Calculated properties

Calculations on a surface Zn atom (bonded to 3 O, and to N of the adsorbate; 1.4 Å below the adsorbate-free surface's top heavy atom) beside intact adsorbed pyridine on hydroxylated wz-ZnO(0001) (5.6 μ-OH nm⁻²) (coverage 0.92 per nm²) with HSE06 ΔSCF on r2SCAN+rVV10 geometries (remark: the slab has an unscreened polarization field; the slab's own field lowers the top's lines by roughly 0.2 eV against the substrate's; its calibration, in a metal, may not carry over; a bond of the surface opens) yield a Zn 2p3/2 core ionization energy (relative to the vacuum level of the surface with no adsorbate, calibrated using one experimental peak) of 1024.44 eV.
Calculations on a Zn atom (bonded to 5 O at 1.98 to 2.29 Å) in amorphous oxide with a metal composition of In:Ga:Zn = 3:2:1 (defect-free, quenched sample 5) with LAK on r2SCAN geometries (remark: such values missed their lab check; a learned potential made the glass) yield a QCC C_Q for Zn-67 of -12.4 MHz.